Simulation summary

| Crystal | Symmetry | Case | Method | Cell parameter a [Å] | Cell parameter along the c axis [Å] | Calculated density [g cm⁻³] | Mean NN distance [Å] | Minimum first-shell coordination distance d_min of Mo [Å] | Largest Mo–ligand distance in the first coordination shell [Å] |
|---|---|---|---|---|---|---|---|---|---|
| TiMo3Fe8 | P3m1, #156 | -0.5% axial strain in the [0001] direction | DFT-LDA | 4.603 | 7.415 | 9.550 | 2.383 | 2.658 | 2.839 |